Simulation summary

crystal & symmetry & system & functional & remark & surface formation energy [J m⁻²] \\
\hline
thallium niobium sulfide (TlNb$_2$S$_4$) & R$\bar{3}$m & (0001) facet & r2SCAN+rVV10 & - & 0.2 \\
(100) KO$_6$TaTe surface & Imma & - & r2SCAN & - & 1.1 \\
(121) Be$_5$Cu$_4$Li$_6$S$_{20}$SiSn$_4$ surface & I$\bar{4}$ & - & r2SCAN & may be polar & 0.6 \\
DyPaO4 & I41/a & (310) surface & r2SCAN & - & 1.4 \\
(110) F$_{12}$LiMg$_2$Na$_3$Zn$_2$ surface & I4$_1$/acd & - & r2SCAN & - & 0.8 \\
(001) BiCaO$_6$VZn surface & P2$_1$ & - & r2SCAN & perhaps lowered by a distortion & 0.6 \\
(100) AsGa$_2$Ge$_9$Ta$_6$ surface & C2 & - & r2SCAN & - & 1.7 \\
(201) Ca$_2$Ge$_7$O$_{16}$ surface & P$\bar{4}$b2 & - & r2SCAN & - & 1.1 \\
(0001) intermetallic Cs$_2$Pt$_2$In surface & R$\bar{3}$m & - & r2SCAN+rVV10 & - & 0.1 \\
CdSnP$_2$ (cadmium tin diphosphide) & R3m & (11$\bar{2}$0) facet & r2SCAN+rVV10 & - & 0.7 \\
GeW18S35 & P3m1 & (10-13) surface & r2SCAN+rVV10 & may be polar & 0.8 \\
Ba2CaCu2Si2 & P-3m1 & (0001) surface & r2SCAN+rVV10 & - & 0.3 \\